{"compound": "Cl-doped Mo(100) (one substitutional dopant, site 3.0 Å below the surface)", "method": "rev-vdW-DF2", "height of Cl above the clean surface's top atoms [Å]": -3.51, "displacement of Cl from the lattice site [Å]": 0.48, "distance from Cl to the nearest Mo [Å]": 2.48, "Bader charge of Cl [e]": -0.74, "largest displacement of a host atom [Å]": 0.34}